DFT results

| formula | symmetry | case | functional | remark | result |
|---|---|---|---|---|---|
| Mo(110) (clean surface) | - | reaction InMe3 → InMe2* + Me* (InMe3 = trimethylindium) at a full inhibitor layer of aniline (bound by aniline → C6H6N* + ½ H2; 2.6 per nm²), simulation cell cross-section 1.54 nm² | rev-vdW-DF2//r2SCAN+rVV10 | not checked against measurements | ΔE<sub>rxn</sub> (separated reactants → adsorbed products) 1.23 eV |
| the gas-phase dissociative electron attachment e⁻ + 4-NCC6H4NH2 → C7H5N2⁻ (SMILES N#Cc1ccc([NH])cc1) + H | - | parent molecule: 4-aminobenzonitrile | ωB97M-V//ωB97X-D3(BJ) | not checked against measurements | thermochemical threshold E<sub>th</sub>(0 K) 1.55 eV |
| 4H-carborundum | P6<sub>3</sub>mc | Pt<sub>Si</sub>, h configuration on the Si sublattice, M(q = +2) = 0 μ_B, M(q = +1) = 1 μ_B | DFT-HSE06 | such values missed their lab check | emission linewidth at 0 K for electron capture by the +2 charge state 0.34 eV |
| trimethylsilylated α-cristobalite SiO<sub>2</sub>(101) with 2.4 OSiMe3 and 2.4 OH per nm² | - | etch step (*O)Si(CH3)3 + HCl(g) → *OH + SiCl(CH3)3(g) (HCl breaking the last Si-O back bond), 1.63 nm^2 surface supercell | rev-vdW-DF2//r2SCAN+rVV10 | r2SCAN+rVV10 missed its lab check on barriers | forward activation barrier starting from the adsorbed reactant 1.69 eV; E<sub>TS</sub> − E<sub>separated</sub> reactants 1.25 eV; transition-state energy relative to the adsorbed products 1.80 eV |
| SiO<sub>2</sub>/Si<sub>0.75</sub>Ge<sub>0.25</sub>(110) strained to Si | - | Si dangling bond (backed by three Si, a centre of the Pb family) near the interface, located in Si<sub>0.75</sub>Ge<sub>0.25</sub>, interface 2 at a distance of 0.8 Å | DFT-HSE06 | one site in one model; this method missed its lab check | isotropic Si-29 hyperfine coupling constant of the atom with the largest spin density, charge state 0 -291.6 MHz |
| single Ru adatom at a close-packed step on the W(110) surface | - | - | r2SCAN+rVV10 | this method missed its lab check on barriers; the slab's magnetism may be an artefact | diffusion barrier for hops on the terrace above the step 0.954 eV; migration barrier along the step bottom, by hopping 0.693 eV; E<sub>hop</sub> for descent over the step (from the upper edge) 1.527 eV; E<sub>ES</sub> (hopping), descent saddle relative to terrace saddle 0.928 eV; activation energy for step descent via the exchange mechanism, starting at the upper edge 1.618 eV; saddle-point energy for step descent by exchange relative to the terrace-diffusion saddle point 1.018 eV |
| amorphous TiO<sub>2</sub> surface bearing 4.1 OH groups per nm² | - | tetrakis(dimethylamido)hafnium adsorbed on a full inhibitor layer of aniline (bound by aniline + OH* → C6H6N* + H2O; 2.7 per nm²), less one molecule per cell,, 1.46 nm² supercell, gas pressure 10 Pa | transition-state theory on r2SCAN+rVV10 | not checked against measurements; one patch of a glass that a learned potential made; with estimated vibrations | log10 of the equilibrium site occupancy (fraction of sites) by the intact molecule at 250 °C, neglecting reactions 0.0 |
| initially bare Cu(100), after adsorbing 3.9 Cl per nm² | - | reaction 1/2 Cl2(g) → Cl(surface), 1.01 nm² cell | rev-vdW-DF2//r2SCAN+rVV10 | r2SCAN+rVV10 missed its lab check | mean differential reaction energy over the range from zero to this coverage -2.10 eV; mean energy change of the reaction on going from 1.0 nm⁻² to this coverage -2.11 eV |
| pair of neutral F and Ga atoms in vacuum | - | lowest-energy state found, classical scattering from the repulsive branch, as a function of c.m. collision energy | scalar-relativistic ωB97M-V | not checked against measurements | MTCS at 100 eV 2.50 Å²; MTCS at 300 eV 1.46 Å²; MTCS at 1000 eV 0.688 Å²; MTCS at 3000 eV 0.314 Å² |
| gaseous WO(NMe2)⁺ | - | singlet, cation of: (dimethylamido)oxotungsten | ωB97X-D3(BJ) | a ground state's spin is unsure | W–O distance 1.650 Å; W–N distance 1.832 Å; angle subtended at W by N and O 102 deg |
| subsurface interstitial N under the Rh(111) surface | - | 1.8 N atoms/nm², most stable site up to 2.15 Å deep | r2SCAN+rVV10 on rescaled rev-vdW-DF2 geometries | the same calculation in rev-vdW-DF2 missed its lab check on pure metals; the slab may have a lower magnetic state | nitrogen absorption energy (gas reference: NH<sub>3</sub> minus 3/2 H<sub>2</sub>, negative for exothermic uptake) 1.79 eV; relative energy (on-surface nitrogen taken as zero) 1.38 eV |
| CH<sub>3</sub>C(CH<sub>3</sub>)N* → CH<sub>3</sub>C(CH<sub>2</sub>)N* + H* on the Si-terminated Mo<sub>3</sub>Si(110) surface | - | - | rev-vdW-DF2 | this method missed its lab check | activation energy from the adsorbed reactant 1.00 eV |